W5B21 in P63/m
functional: optB86b-vdW
remark: in the model cell's axes, which needn't be the real crystal's
elastic constant C11: 608 GPa
elastic constant C12: 111 GPa
elastic constant C13: 149 GPa
elastic constant C33: 530 GPa
elastic constant C44: 258 GPa
elastic constant C66: 248 GPa

inverse spinel MgFe2O4 in Imma
functional: GGA-PBE
remark: in the model cell's axes, which needn't be the real crystal's
elastic constant C11: 248 GPa
elastic constant C12: 94.1 GPa
elastic constant C13: 108 GPa
elastic constant C33: 228 GPa
elastic constant C44: 87.3 GPa
elastic constant C66: 53.1 GPa

Re3B in Cmcm
functional: revPBE
remark: from a calculation that gave no moduli
elastic constant C11: 573 GPa
elastic constant C12: 257 GPa
elastic constant C13: 253 GPa
elastic constant C33: 531 GPa
elastic constant C44: -46.6 GPa
elastic constant C66: 227 GPa

Fe3Si in Fm-3m
functional: PBE0
remark: in the listed cell's axes, as a mean over any domains of the calculated R-3m structure
elastic constant C11: 180 GPa
elastic constant C12: 98.4 GPa
elastic constant C13: 98.4 GPa
elastic constant C33: 180 GPa
elastic constant C44: 137 GPa
elastic constant C66: 137 GPa
experiment: C11 = 234.09 GPa (DO3), C12 = 156 GPa (single crystal, 293 K, ultrasonic), C44 = 135 GPa (single crystal, 293 K, ultrasonic)